First-principles data

Compound & Space group & Theory & Remark & Result \\
\hline
SnIn$_{2}$MgAs$_{4}$ & I$\bar{4}$2m & r2SCAN+rVV10 & - & compression modulus 58 GPa \\
Ni$_{3}$Cu$_{3}$Se$_{8}$ & R$\bar{3}$m & r2SCAN meta-GGA & - & V$_{zz}$ at the Ni nucleus -1.89 ×10²¹ V/m²; Ni-site field-gradient asymmetry parameter 0.33; modulus of the nickel nuclear quadrupole coupling e²Qq/h 7.40 MHz; highest Ni NQR frequency 3.76 MHz \\
Sc2MgAu4In & R-3m & r2SCAN meta-GGA & metallic, and in good metals electrons carry most of the heat & ratio of bulk to shear moduli (K/G) 3.29; speed of longitudinal sound waves 3.70 km s⁻¹; shear-wave speed c$_{s}$ 1.72 km s⁻¹; mean acoustic wave velocity 1.94 km s⁻¹; Debye temperature θ$_{D}$ 217 K; minimum phonon thermal conductivity 0.56 W/m-K \\
UPmRb$_{2}$Te$_{4}$ & P2/m & r2SCAN+rVV10 & - & valence band effective density of states N$_{v}$ at 300 K 1.6e+20 cm^-3; energy offset ΔE to the next same-spin valence band 0.04 eV; energy offset to the valence-band maximum of the other spin channel 1.40 eV \\
Sr2CaPt & Cmcm & r2SCAN+rVV10 & - & absorptive part of the interband relative permittivity at 0.5 eV 72; absorptive part of the interband relative permittivity at 0.75 eV 41; absorptive part of the interband relative permittivity at 1 eV 32; absorptive part of the interband relative permittivity at 1.25 eV 18; absorptive part of the interband relative permittivity at 1.5 eV 13; absorptive part of the interband relative permittivity at 2 eV 9.0 \\
BaTa2F11 & Ibam & r2SCAN meta-GGA & - & Ba 5p orbital occupancy per atom 5.9; centre of gravity of the occupied Ba 5p states with respect to the Fermi energy -13.93 eV; Ta 5d orbital occupancy per atom 2.2; centre of gravity of the occupied Ta 5d states with respect to the Fermi energy -8.07 eV; F 2p orbital occupancy per atom 5.5; centre of gravity of the occupied F 2p states with respect to the Fermi energy -7.58 eV \\
Cs$_{4}$GeSiS$_{6}$ & Cm & r2SCAN+rVV10 & - & elastic modulus c$_{11}$ 33.8 GPa; elastic modulus c$_{12}$ 6.4 GPa; elastic modulus c$_{13}$ 14.1 GPa; elastic modulus c$_{22}$ 41.0 GPa; elastic modulus c$_{23}$ 8.6 GPa; elastic modulus c$_{33}$ 41.1 GPa \\
Er$_{2}$NdNa$_{3}$Se$_{6}$ & C2/m & r2SCAN+rVV10 & - & hole effective mass along the b axis 0.61 m_0; hole effective mass along the a axis 0.62 m_0; effective mass of holes along c* 2.3 m_0 \\
Ir$_{2}$CaBa$_{3}$O$_{9}$ & P$\bar{3}$m1 & r2SCAN meta-GGA & - & magnetic moment 0.00 μB/atom \\
Al$_{4}$NiMn$_{3}$ & Pmmm & r2SCAN meta-GGA & - & D(E$_{F}$) 0.45 per eV per atom \\
MnCdRbBr$_{5}$ & C2/c & r2SCAN+U+rVV10 shifted to the HSE06 gap & - & static index of refraction (electronic only) 1.83; optical dielectric constant 3.34; optical constant n at 589 nm 1.87; long-wavelength refractive-index anisotropy 0.044; optical anisotropy Δn (589 nm) 0.051; reciprocal dispersive power 24 \\
CuBaAs$_{2}$ & Cmcm & r2SCAN meta-GGA & - & As 4p orbital occupancy per atom 4.1; centre of gravity of the occupied As 4p states with respect to the Fermi energy -2.96 eV \\
Sn$_{3}$Ga$_{2}$Ba$_{2}$ & C2/m & r2SCAN meta-GGA & - & plasma frequency 2.54 eV; v$_{F}$,rms 4.74 ×10⁵ m/s; ρ$_{0λ}$ product 40.6 ×10⁻¹⁶ Ω m²; smallest intraband plasma frequency 1.58 eV; maximum plasma energy ħω_p 3.22 eV; electrical resistivity times electron mean free path (ρ·λ) for transport along the best axis 27.1 ×10⁻¹⁶ Ω m² \\
Sr2Zn5Al & Cmcm & r2SCAN meta-GGA & - & average net Bader charge per Sr atom 1.33 e; average net Bader charge per Zn atom -0.49 e; average net Bader charge per Al atom -0.20 e \\
hexagonal elpasolite Cs2NaAlF6 & R-3m & r2SCAN meta-GGA & - & average net Bader charge per Cs atom 0.92 e; average net Bader charge per Na atom 0.90 e; average net Bader charge per Al atom 2.63 e; average net Bader charge per F atom -0.90 e \\
Al$_{12}$PdSc$_{4}$ & Im$\bar{3}$m & r2SCAN meta-GGA & - & optical reflectivity R at 450 nm 53 %; optical reflectivity R at 550 nm 60 %; optical reflectivity R at 633 nm 61 %; optical reflectivity R at 650 nm 61 % \\